DFT results

rev-vdW-DF2 predicts that Mo replacing Nb (Mo_Nb) (next to 1 C and 4 N) in AlNbCN in P3m1, trigonal (1 out of 12) has a density of states within about 0.4 eV of the Fermi level of 0.175 states/eV per atom.
GGA-PBEsol predicts that Zr replacing Ta (Zr_Ta) in TaCo5 in Cmmm, orthorhombic (1 out of 6) has a density of states within about 0.4 eV of the Fermi level of 1.099 states/eV per atom, a spin polarisation near the Fermi level of -34.62 %, a net spin moment of the cell of 28.89 μB and a largest spin moment on one atom of 1.296 μB.
AM05 predicts that MnAu2Ga in Fm-3m, cubic has a density of states within about 0.4 eV of the Fermi level of 0.417 states/eV per atom, a spin polarisation near the Fermi level of -20.09 % and a largest spin moment on one atom of 3.823 μB.
GGA-PBEsol predicts that CaTi2Ga4 in I4/mmm, tetragonal has a density of states within about 0.4 eV of the Fermi level of 0.727 states/eV per atom, a shear modulus (Hill average) of 54.00 GPa, a Young's modulus (Hill average) of 134.9 GPa, an elastic constant C11 of 148.6 GPa, an elastic constant C12 of 69.13 GPa and an elastic constant C13 of 66.20 GPa.
GGA-PBEsol gives Zr4NS in I41md a density of states within about 0.4 eV of the Fermi level of 0.518 states/eV per atom.
GGA-PBEsol gives As substituting for Ge in Mg2YCu2Ge2 in R-3m (1 in 14) a density of states within about 0.4 eV of the Fermi level of 0.223 states/eV per atom.
rVV10 predicts that SnSbAs2 in R3m, rhombohedral has a density of states within about 0.4 eV of the Fermi level of 0.475 states/eV per atom, an elastic constant C11 of 72.62 GPa, an elastic constant C12 of 32.23 GPa, an elastic constant C13 of 18.70 GPa, an elastic constant C33 of 35.95 GPa and an elastic constant C44 of -8.86 GPa.
r2SCAN meta-GGA gives Sb replacing Bi (Sb_Bi) in Ti6NbBi in Amm2, orthorhombic (1 out of 4) a density of states within about 0.4 eV of the Fermi level of 1.132 states/eV per atom.
r²SCAN+SOC predicts that Al replacing Zn (Al_Zn) in RhPt2Zn4 in I4/mmm, tetragonal (x_Al = 6.25%) has a density of states within about 0.4 eV of the Fermi level of 0.287 states/eV per atom.
r²SCAN+D3(BJ)-ATM gives a neutral Al-on-Nb antisite (Al_Nb) in TiAlNb2C4 in P-1, triclinic (cell size N_atoms = 32) a density of states within about 0.4 eV of the Fermi level of 0.183 states/eV per atom.
DFT-LDA gives Y4In2O in I4/mmm, tetragonal a density of states within about 0.4 eV of the Fermi level of 0.601 states/eV per atom.
r²SCAN-L gives a neutral Pt-on-Au antisite (Pt_Au) in RhPt6Au in P4/mmm, tetragonal (cell size N_atoms = 32) a density of states within about 0.4 eV of the Fermi level of 1.520 states/eV per atom.